gaseous YMe⁺, doublet, cation of: methylyttrium; ωB97X-D3(BJ); Hirshfeld charge on the Y atom 1.14 e; Hirshfeld charge on the methyl ligand -0.14 e; Hirshfeld spin population on the Y atom 0.97; Hirshfeld spin population on the methyl ligand 0.03
gaseous YMeCl2⁻, doublet, anion of: dichloro(methyl)yttrium; ωB97X-D3(BJ); Hirshfeld charge on the Y atom 0.19 e; Hirshfeld charge on the methyl ligand -0.39 e; Hirshfeld charge on each Cl atom -0.40 e; Hirshfeld spin population on the Y atom 0.92; Hirshfeld spin population on the methyl ligand 0.04; Hirshfeld spin population on each Cl atom 0.02
gaseous YCl3(NCMe), name: (acetonitrile)trichloroyttrium; ωB97X-D3(BJ); Hirshfeld charge on the Y atom 0.67 e; Hirshfeld charge on each Cl atom -0.32 e; Hirshfeld charge on the acetonitrile ligand 0.29 e
gaseous YCl2(OEt)⁻, doublet, anion of: dichloro(ethoxo)yttrium; ωB97X-D3(BJ); Hirshfeld charge on the Y atom 0.20 e; Hirshfeld charge on each Cl atom -0.41 e; Hirshfeld charge on the ethoxo ligand -0.38 e; Hirshfeld spin population on the Y atom 0.93; Hirshfeld spin population on each Cl atom 0.02; Hirshfeld spin population on the ethoxo ligand 0.03
gaseous YMe2⁺, singlet, cation of: dimethylyttrium; ωB97X-D3(BJ); Hirshfeld charge on the Y atom 1.33 e; Hirshfeld charge on each methyl ligand -0.17 e
gaseous YCl2(OiPr), name: dichloro(isopropoxo)yttrium; ωB97X-D3(BJ); Hirshfeld charge on the Y atom 0.89 e; Hirshfeld charge on each Cl atom -0.33 e; Hirshfeld charge on the isopropoxo ligand -0.24 e
gaseous Y(EtCp)3, name: tris(ethylcyclopentadienyl)yttrium; ωB97X-D3(BJ); Hirshfeld charge on the Y atom 0.52 e; least positive Hirshfeld charge on one ethylcyclopentadienyl ligand -0.18 e; most positive Hirshfeld charge on one ethylcyclopentadienyl ligand -0.16 e
gaseous Y(vinyl)Cl2⁺, doublet, rearranged, cation of: dichloro(vinyl)yttrium; ωB97X-D3(BJ); Hirshfeld charge on the Y atom 1.03 e; Hirshfeld charge on each Cl atom -0.20 e; Hirshfeld spin population on the Y atom 0.09; Hirshfeld spin population on each Cl atom 0.01
gaseous Y(OMe), name: methoxoyttrium; ωB97X-D3(BJ); Hirshfeld charge on the Y atom 0.27 e; Hirshfeld charge on the methoxo ligand -0.27 e